Calculated properties

Hf5ZrCo4 (space group P4/mmm), (110) surface, 8.9 Å film; DFT (r2SCAN); γ_surf 2.04 J/m^2
Ga5Mg6N (space group R-3c, rhombohedral), neutral Ga vacancy (10-fold site), 24-site supercell; DFT (r2SCAN); average nearest-neighbor outward relaxation at the defect site -0.082 Å; maximum change in position of a host atom 0.258 Å
AlAgAu4Mg2 (space group R-3m, rhombohedral), (11-20) surface, 11.4 Å thick film; hybrid DFT (HSE06) (remark: doubtful: it includes the strain energy of another functional's geometry); γ_surf 0.89 J/m^2
red copper oxide (space group P4_32_12, tetragonal); DFT (r2SCAN); ΔEf -0.34 eV/atom [lab value: Cu2O (Pn-3m): formation enthalpy -169 kJ/mol (298 K)]